Calculated properties

r²SCAN run on K2SiTe3 (Cmc21) finished: volume = 43.4 Å³ per atom
PBE run on TiPbBa2O6 (Fm-3m) finished: density = 7.15 g/cm³, energy above competing phases = 19 meV/atom, cohesive energy = 5.45 eV/atom
PBE run on CuLiNa2Se2 (Ibam) finished: magnetic moment = 0.00 μB per atom
r²SCAN run on ZnNd2BaS5 (I4/mcm) finished: density = 5.10 g/cm³, energy above competing phases = 14 meV/atom
PBEsol run on PdScY (Pnma) finished: Bader charge of Pd = -2.49 e
PBE run on BaLaCuS3 (Cmcm) finished: magnetic moment = 0.00 μB per atom
HSE06 run on BiMgBa2Sb (Cmc21) finished: computed least direct gap = 1.25 eV, density = 5.31 g/cm³, energy above competing phases = 2 meV/atom
r²SCAN run on AuLi2F5 (P21/c) finished: volume = 11.6 Å³ per atom
r²SCAN run on KLaHf2O6 (I-42m) finished: volume = 13.6 Å³ per atom
HSE06 run on Fe2MoO4 (P4122) finished: largest atomic moment = 3.49 μB, magnetisation = 0.00 T, lead of parallel spins over the best other order = -20 meV per magnetic atom; vs experiment: Fe2MoO4 (inverse spinel, Fd-3m): saturation moment per atom 0.0257 μB (0 K)
HSE06 run on TiCu2Tl2S4 (P42/mcm) finished: computed least direct gap = 2.23 eV
r²SCAN run on TcTi3 (Fm-3m), spin-restricted finished: density = 6.37 g/cm³, cohesive energy = 5.26 eV/atom, states at Fermi level = 1.89 per eV per atom
r²SCAN run on Be2CaN2 (I4/mcm) finished: bulk modulus = 121 GPa
r²SCAN run on Cr4MnCdS8 (F-43m) finished: magnetic moment = 0.50 μB per atom
r²SCAN run on VBaK2As2 (C2/m) finished: density = 3.57 g/cm³, cohesive energy = 3.01 eV/atom, states at Fermi level = 0.22 per eV per atom
r²SCAN run on Cu4PdGd (F-43m) finished: magnetic moment = 1.25 μB per atom
PBE run on AlRbF4 (I-42m) finished: magnetic moment = 0.00 μB per atom
r2SCAN+rVV10 run on Li2Mg(CO3)2 (P-1) finished: magnetic moment = 0.00 μB per atom
r²SCAN run on L12 Ni3Fe finished: largest atomic moment = 3.19 μB, magnetisation = 1.43 T, size of the spin polarisation at Fermi level = 58 %, lead of parallel spins over the best other order = 111 meV per magnetic atom; vs experiment: ordered moment 2.97 μB (Cu3Au type (L1_2), for Fe, 298 K, neutron diffraction and magnetization), saturation magnetisation 1.21 T (aged for maximum atomic ordering, approximate value)
r2SCAN+U run on U2Ni2Mg4O11 (P4/mmm) finished: magnetic moment = 0.00 μB per atom
PBEsol+U+V run on AlFeSb2O8 (P2/m), element: Fe finished: mean U by linear response = 6.38 eV, mean V to the ligands by linear response = 1.24 eV, d share of the valence-band top by PBEsol+U+V = 0.0 %
r2SCAN+U run on Co2Sr2O5 (Cc) finished: formation energy = -2.11 eV per atom
r²SCAN run on FeCuF5 (P-1) finished: volume = 11.8 Å³ per atom
PBE force theorem, Monte Carlo run on Co4MnP (Cmcm), transition: Curie finished: Curie temperature by the force theorem = 957 K